Mg₃Ru₂In₅ in No. 25 by r2SCAN -> net spin moment 0.0 Bohr magnetons per atom
Ga₂TaTe₅ in No. 2 by r²SCAN+rVV10 -> net spin moment 0.0 Bohr magnetons per atom
PtTiF₄ in No. 2 by r²SCAN+U (remark: the magnetic order is undecided) -> net spin moment 0.0 Bohr magnetons per atom
TaRe in Pm-3m by r2SCAN -> net spin moment 0.0 Bohr magnetons per atom